Simulation summary

shorted FeCAP made of (001)-oriented Pca21 Hf$_{0.5}$Zr$_{0.5}$O$_{2}$ and (111)-oriented, nitrogen-terminated TiN electrodes, 8 cation planes thick, ordered alloy, rock-salt TiN strained to fit the film, abrupt single-domain model, polarization counted from cubic fluorite, with 1 O added for each outermost cation at its top interface, polarized toward the top interface by LDA on r²SCAN+rVV10 geometries (remark: not checked against measurements; an electrode reconstructed; an electrode reconstructed in the reference capacitor) -> n-type Schottky barrier shift at the top interface with respect to the stoichiometric case -1.84 eV
short-circuited W(110)/HfO$_{2}$(001)/W(110) capacitor with a polar Pca2_1 film, 8 cation planes thick, bcc W strained to fit the film, abrupt single-domain model, polarization counted from cubic fluorite, with 1 O removed for each outermost cation at its top interface, polarized away from the top interface by PBEsol on r²SCAN+rVV10 geometries (remark: not checked against measurements) -> n-type Schottky barrier shift at the top interface with respect to the stoichiometric case -0.16 eV
a shorted capacitor of wurtzite Al0.67Sc0.33N (0001) between Pt(111) electrodes, 8 cation planes thick, ordered alloy with zigzag chains of the rarer cation, fcc Pt strained to fit the film, single domain, with 1/3 F added for each outermost cation at its top interface, polarized away from the top interface by LDA on r²SCAN+rVV10 geometries (remark: not checked against measurements; an interface reacted) -> n-type Schottky barrier shift at the top interface with respect to the stoichiometric case 0.19 eV
wurtzite-phase Al$_{0.67}$Sc$_{0.33}$N(0001) layer between two molybdenum (110) contacts held at the same potential, 8 cation planes thick, ordered alloy with zigzag chains of the rarer cation, bcc Mo strained to fit the film, single domain, with Ga in place of all the outermost cations at its top interface, polarized away from the top interface by LDA on r²SCAN+rVV10 geometries (remark: not checked against measurements; an interface reacted) -> n-type Schottky barrier shift at the top interface with respect to the stoichiometric case -0.38 eV
wurtzite-phase Al$_{0.67}$Sc$_{0.33}$N(0001) layer between two tungsten (110) contacts held at the same potential, 8 cation planes thick, ordered alloy with zigzag chains of the rarer cation, bcc W strained to fit the film, abrupt single-domain model, with 1/3 N added for each outermost cation at its top interface, polarized away from the top interface by TASK on r²SCAN+rVV10 geometries (remark: not checked against measurements) -> n-type Schottky barrier shift at the top interface with respect to the stoichiometric case 0.32 eV
short-circuited W(110)/Hf$_{0.5}$Zr$_{0.5}$O$_{2}$(001)/W(110) capacitor with a polar Pca2_1 film, 8 cation planes thick, ordered alloy, bcc W strained to fit the film, single domain, polarization counted from cubic fluorite, with Ga in place of all the outermost cations and 1/2 O removed for each outermost cation at its top interface, polarized toward the top interface by RPBE on r²SCAN+rVV10 geometries (remark: not checked against measurements; an interface reacted) -> n-type Schottky barrier shift at the top interface with respect to the stoichiometric case -0.12 eV